First-principles data

- low-density non-crystalline InGaZnO<sub>4</sub> (mass density 5.53 g/cm³), Ga atom (bonded to 4 O; 3.60 Å from the defect) at interstitial H (charge +1; as a hydroxyl; nearest metals Zn at 2.5 Å, Zn at 2.5 Å, In at 2.8 Å, Zn at 3.4 Å and In at 3.5 Å): HSE06 on r2SCAN geometries (remark: such values missed their lab check; a learned potential made the glass) ⁷¹Ga C_Q -23.5 MHz